Q: What does r2SCAN give for lead incorporated on the sodium sublattice in sodium bifluoride (NaHF2) (R-3m) (1 in 8)?
A: The cell parameter along the c axis is 13.31 Å, the average bond length at the dopant site (6 nearest neighbors) is 2.609 Å and the relative variation of the volume per atom is 9.053 %.

Task: estimate the r2SCAN result for Ta2Nb4CN5 (C2/m).
Answer: a-axis lattice constant 12.23 Å, lattice constant b 2.987 Å and cell parameter along the c axis 7.584 Å

Task: estimate the HSE06 result for hafnium incorporated on the niobium sublattice in NbVO5 (Pmn21) (12.5% Hf).
Answer: calculated largest eigenvalue gap in the neighborhood of the Fermi level 3.088 eV and calculated highest occupied to lowest unoccupied eigenvalue gap 0.000 eV

Task: estimate the LDA result for the neutral sulfur vacancy (site 6 of 8) in BeCdZn2S4 (Cm) (32-atom cell).
Answer: calculated largest eigenvalue gap in the neighborhood of the Fermi level 1.403 eV and calculated highest occupied to lowest unoccupied eigenvalue gap 1.403 eV